Calculated properties

With MACE-MPA-0 (machine-learned potential), we obtain for Ba2Mo2PO5 (P4/mmm) an atomic volume of 15.9 Å^3/atom.